Calculated properties

1. the transition state of the gas-phase addition RuO4 + GeH4 → RuO2(GeH3O)(OH), singlet path: ωB97X-D3(BJ) breaking H–Ge bond length 1.63 angstrom, bond order (Mayer) of the H–Ge bond undergoing cleavage 0.69, forming H–O bond length 1.54 angstrom, Mayer bond index for the forming H-O bond 0.17, forming Ge–O bond length 2.53 angstrom, Mayer bond index for the forming Ge-O bond 0.18